First-principles data

With hybrid DFT (HSE06), we obtain for a Ga-site vacancy (VGa) in luzonite AlGa3As4 a charge-state transition level (-2/-3) referenced to the VBM of 0.99 eV and a charge-state transition level (-2/-3) under the CBM of 0.67 eV. With DFT (r2SCAN), we obtain for a (110) slab of monoclinic Cu2TeS3 [Cc] (outermost layer S, subsurface Te and CuS, from the bulk band edges) an ionization energy of 5.11 eV. Calculations on the (110) surface of BaNb8O14 [Pbam] (ending in half a plane of Ba2O2 over Nb, from the bulk band edges) with hybrid DFT (HSE06) yield a conduction band minimum below the vacuum level of 3.09 eV. With DFT (r2SCAN), we obtain for a (001) slab of orthorhombic CoNbB2 [Pnma] (outermost layer B, subsurface Nb) a work function of 4.60 eV. Calculations on monoclinic ZrInI6 [C2] with r2SCAN+rVV10 yield a monolayer ionization energy of 5.05 eV, a monolayer electron affinity χ of 4.89 eV, a net moment μ_net of the free-standing layer of 1 μB per formula unit, a layer thickness between outermost atomic planes of 3.35 angstrom, a lattice strain on going from bulk to free-standing monolayer of 0.3 % and an interlayer distance in the bulk crystal of 6.78 angstrom. Calculations on rhombohedral Bi3As [R3m] with r2SCAN+rVV10 yield a cell volume per atom of 31.6 Å3/atom. With DFT (r2SCAN), we obtain for a (100) slab of orthorhombic Zn4Pd4La3 [Immm] (outermost layer Zn4Pd4La3, subsurface Zn4Pd4La3) a surface energy of 1.18 J/m2. With hybrid DFT (HSE06), we obtain for triclinic C20H12FeN8Pt [P-1] a computed 1L band gap of 2.59 eV. With hybrid DFT (HSE06), we obtain for F on O's site in ferroelectric LiNbO3 [R3c] (remark: further charges may be stable) a PL FWHM (300 K, hole capture, initial charge 0) of 0.68 eV. With r2SCAN with HSE06 band edges, we obtain for Cl on O's site in Lu3Al5O12 [Ia-3d] a no. of unpaired e⁻ (charge +1) of 0.00, a no. of unpaired e⁻ (charge 0) of 1 and a no. of unpaired e⁻ (charge -1) of 0.00. With r2SCAN+rVV10, we obtain for hexagonal tantalum diselenide [P63/mmc] (layer: kind 1 of 2) an exfoliation energy (E_exf) of 24.4 meV Å⁻², an E_exf per atom of 85 meV/atom, a Fermi-level DOS of the isolated layer of 0.57 per eV per atom, a monolayer WF of 4.78 eV and a layer thickness between outermost atomic planes of 3.26 angstrom. Calculations on a (103) slab of tetragonal Pd2GdGe2 [I4/mmm] (outermost layer Pd, subsurface Ge) with DFT (r2SCAN) yield a sphere-integrated magnetic moment of the topmost gadolinium atoms of 7.13 μ_B. Calculations on a (112) slab of tetragonal Mn3Ba2As2O2 [I4/mmm] (outermost layer 3 Mn, subsurface Ba and, on the other side, outermost layer Ba, subsurface As) with DFT (r2SCAN) yield a mean surface energy γ of 1.19 J/m2 and an average tensile surface stress (τ_11 + τ_22)/2 of 0.8 N/m. With r2SCAN+rVV10 with HSE06 band edges, we obtain for Sb on the Ge site (SbGe) in monoclinic CdCu2GeTe3S [Cm] (in the growth that favours it most) a defect formation energy ΔH_D,q (q = +1, E_F = E_V) of 0.60 eV, a defect formation energy ΔH_D,q (q = 0, E_F = E_V) of 1.15 eV and a defect formation energy ΔH_D,q (q = -1, E_F = E_V) of 1.95 eV. With r2SCAN with HSE06 band edges, we obtain for Mg on the Al site (MgAl) in monoclinic Al2Cu2Se3S [C2] (in the growth that favours it most) a defect formation energy ΔH_D,q (q = 0, E_F = E_V) of 1.04 eV and a defect formation energy ΔH_D,q (q = -1, E_F = E_V) of 1.17 eV. Calculations on a (110) slab of vacancy-ordered double perovskite rubidium hexaiodopalladate (outermost layer 2 I, subsurface Rb2PdI2) with r2SCAN+rVV10 yield an isotropic surface stress f (tensile positive) of 0.1 N/m. Calculations on Cl on the O site (Cl_{O}) in orthorhombic indium vanadate (site 8f at 0 0.25 0.05) with hybrid DFT (HSE06) yield a charge-state transition level (+1/0) referenced to the VBM of 2.68 eV and a charge-state transition level (+1/0) under the CBM of 2.03 eV. With DFT (r2SCAN), we obtain for a (001) slab of tetragonal InRuEr2 [P4/mmm] (outermost layer Er, subsurface Ru) a work function of 2.88 eV. With DFT (r2SCAN), we obtain for a neutral Mg vacancy in Mg2SnGeN4 [Pmn21] (Mg-rich) a defect formation energy (no ionic relaxation) of 7.36 eV and a change in total magnetic moment of 2 μ_B. With DFT (r2SCAN), we obtain for a (110) slab of orthorhombic PdBa2O3 [Immm] (outermost layer a half layer of O, subsurface Ba2PdO2) a surface energy of 0.87 J/m2. With DFT (r2SCAN), we obtain for a (001) slab of orthorhombic In2Mg5Sc [Amm2] (outermost layer 2 Mg, subsurface MgIn and, on the other side, outermost layer 2 Mg, subsurface In) a mean surface energy γ of 0.75 J/m2 and an average tensile surface stress (τ_11 + τ_22)/2 of 1.0 N/m. Calculations on N on the S site (NS) in monoclinic Cu2SiS3 [Cc] (site 4a at 0.39 0.08 0.14) with hybrid DFT (HSE06) yield a charge-state transition level (0/-1) referenced to the VBM of 0.13 eV and a charge-state transition level (0/-1) under the CBM of 2.33 eV. Calculations on a (01-1) slab of triclinic WCu2O4 [P-1] (outermost layer a half layer of Cu, subsurface O) with DFT (r2SCAN) yield an isotropic surface stress f (tensile positive) of -1.3 N/m. Calculations on a (111) slab of orthorhombic CuYO3 [Pbcm] (outermost layer O, subsurface CuO2, from the bulk band edges) with DFT (r2SCAN) yield an ionization energy of 6.48 eV.